We ran HSE06-D3(BJ)//r²SCAN+rVV10 on the reaction N-H* + SiMe2(OMe)2 → N-SiMe2(OMe)* + MeOH (first ligand exchange) on (0001)-oriented beta-Si$_3$N$_4$ with surface concentrations of 6.0 NH$_2$/nm2 and 6.0 NH/nm2 (periodic cell with a 1.50 nm² cross section) and found that its calculated E$_{LUMO}$ − E$_{HOMO}$ of the thin slab before the step (surface states counted) is 4.14 eV, its top of the slab's occupied states referenced to vacuum before the step is -4.87 eV, its energy of the slab's lowest unoccupied state relative to the vacuum level before reaction is -0.73 eV, its calculated E$_{gap}$ (thin slab, incl. surface states, TS) is 4.36 eV, its calculated thin-slab band gap including surface states after the reaction and removal of any gaseous product is 4.13 eV and its E$_{HOMO}$ (slab, vs. vacuum, after reaction, any gas product removed) is -4.82 eV. We ran HSE06-D3(BJ)//r²SCAN+rVV10 on the etch step (*Si)2SiI2 + HI(g) → (*Si)SiI3 + *SiH (HI breaking the Si-Si back bond; once the site has reacted with 1 HI) on (111) surface of silicon with every outermost atom terminated by a single hydrogen atom (periodic slab with a lateral area of 1.15 nm²) (remark: its k-points omit Γ, so the gap may be too wide) and found that its calculated thin-slab energy gap before the reaction step, taking surface states into account is 1.89 eV, its highest occupied orbital energy of the initial slab on the absolute vacuum scale is -5.62 eV and its slab LUMO energy vs. vacuum before the reaction step is -3.73 eV.